Formula; Space group; System; Theory; Remark; Result
MgHg3S4; P-43m; -; DFT-r2SCAN; -; atomic volume 25 Å3/atom
hexagonal PtIrTi; P6₃/mmc; -; DFT-r2SCAN; -; "lattice constant a 4.361 Å; c 5.438 Å; ρ 16.13 g/cm³; average nearest-neighbor distance 2.585 Å; minimum distance between any two atoms 2.518 Å"
rhombohedral Sn₂Pd₄ScY (11-20); R-3m; d_slab = 11.6 Å; DFT-r2SCAN; -; vacuum work function 3.7 eV
orthorhombic ZnTa₂Ti₂ (001); Fmmm; d_slab = 11.0 Å; r2SCAN+SOC; -; density of states N(E) averaged over approximately E_F ± 0.2 eV 1.125 states/eV per atom
tetragonal SnRhSr (100); P4/nmm; d_slab = 9.0 Å; DFT-PBEsol; -; density of states N(E) averaged over approximately E_F ± 0.2 eV 0.567 states/eV per atom
trigonal GaIn₂PSb₂; P3m1; neutral missing Sb atom (next to 3 Ga and 1 In), 24-atom cell, chemical potentials of the pure elements; DFT (LDA); doubtful: it includes the strain energy of another functional's geometry; ΔE_f 2.9 eV
CsCl-type IrYb (110); -; d_slab = 6.9 Å; DFT-PBEsol; -; calculated energy gap 0.0 eV
Fe2Co3Pt3; Pmmm; Cu substituting for Fe, 1 in 8; PET-OMat-S (machine-learned potential); -; substitutional energy 0.6 eV
monoclinic Sc₅RbTe₄Se₄; Cm; -; DFT-r2SCAN; -; "ρ 4.627 g/cm³; average nearest-neighbor distance 2.821 Å; lattice constant a 20.79 Å; b lattice parameter 4.037 Å; c 10.09 Å; conventional-cell β 105.5 degrees"
trigonal RbGeVCl₆ (11-20); P312; d_slab = 6.5 Å; DFT-HSE06; -; calculated energy gap 3.1 eV
W5Mo3; P4/mmm; (110) surface, 11.1 Å film; DFT-r2SCAN; -; vacuum work function 4.7 eV
RuRh2Co2Al5; Cm; -; DFT-HSE06; -; density of states N(E) averaged over approximately E_F ± 0.4 eV 0.134 states/eV per atom
hexagonal LuCaNaH₆; P-6; neutral missing H atom (10-fold site), 27-atom cell, chemical potentials of the pure elements; AM05; doubtful: it includes the strain energy of another functional's geometry; ΔE_f 1.3 eV
Ir2Co3; I4/mmm; Pd substituting for Ir, 1 in 10; DFT (LDA); doubtful: it includes the strain energy of another functional's geometry; substitutional energy 0.3 eV
tetragonal La₂BaO₂; I4/mmm; -; r2SCAN-L; -; density of states N(E) averaged over approximately E_F ± 0.2 eV 0.945 states/eV per atom
tetragonal Au₆Pd; P4/mmm; Hg substitutional on Au (10-fold site), substitution level 1/24; DFT-r2SCAN; -; substitutional energy -0.2 eV
tetragonal ScYAs; P4/nmm; -; DFT-r2SCAN; -; E_form -1.2 eV atom⁻¹
tetragonal BiPdMg₂ (110); P4/mmm; d_slab = 7.0 Å; DFT-PBEsol; -; vacuum work function 4.0 eV
cubic CuPdIrTi (110); F-43m; d_slab = 8.5 Å; DFT-r2SCAN; doubtful: the cells may differ in a second way, such as a distortion that only some of them made, so their differences needn't come from the stated change; vacuum work function 4.6 eV
tetragonal Cu₉Ag; P4/m; -; DFT-r2SCAN; -; density of states N(E) averaged over approximately E_F ± 0.2 eV 0.279 states/eV per atom
LuCuPbSe3; Cmcm; -; DFT-r2SCAN; -; E_form -1.1 eV atom⁻¹
LaPdAgSn2; P4/nmm; -; DFT-r2SCAN; -; density of states N(E) averaged over approximately E_F ± 0.2 eV 0.410 states/eV per atom
orthorhombic CoZrSi; Pnma; -; r2SCAN+SOC; -; density of states N(E) averaged over approximately E_F ± 0.4 eV 0.654 states/eV per atom
tetragonal MoCs₂OBr₅; I4mm; S substitutional on O, substitution level 1/4; DFT-HSE06; -; "calculated maximum bandgap in the neighbourhood of the Fermi energy 2.201 eV; calculated HOMO-LUMO gap 2.201 eV; cell spin magnetic moment 4 μB; highest spin magnetic moment among all atomic sites 0.814 μB"
tetragonal Hg₂SeTe (100); P-4m2; d_slab = 15.7 Å; DFT (LDA); doubtful: it includes the strain energy of another functional's geometry; surface energy per unit area 0.3 J/m2
D024 Pt₃Ti; P6₃/mmc; Ge substitutional on Ti (site 2 of 2), substitution level 1/12; DFT-PBEsol; -; density of states N(E) averaged over approximately E_F ± 0.4 eV 0.544 states/eV per atom
Ir3Ni; I4/mmm; (100) surface, 9.4 Å film; optPBE-vdW; doubtful: it includes the strain energy of another functional's geometry; surface energy per unit area 2.8 J/m2
Nb6WPd; I4/mmm; Ti substituting for Nb (next to 12 Nb, 1 Pd and 1 W), 1 in 24; DFT-HSE06; -; density of states N(E) averaged over approximately E_F ± 0.4 eV 0.633 states/eV per atom
rhombohedral TaHf₂VC₄; R-3m; Zr substitutional on Hf, substitution level 1/8; PBEsol+DMFT; -; "largest long-lived d-shell local moment in the paramagnetic state 0.160 μB; largest unscreened (instantaneous) d-shell local moment 1.746 μB"
monoclinic Ti₆C₅O; C2/m; neutral missing Ti atom (site 2 of 2), 36 atoms per supercell; optPBE-vdW; -; density of states N(E) averaged over approximately E_F ± 0.4 eV 0.238 states/eV per atom
monoclinic PbLi₂Rb₂O₄ (010); C2/m; d_slab = 3.4 Å; DFT-HSE06; -; calculated energy gap 2.9 eV
tetragonal Pd₄RuTi₃; P4/mmm; -; r2SCAN+D3(BJ); -; atomic volume 15 Å3/atom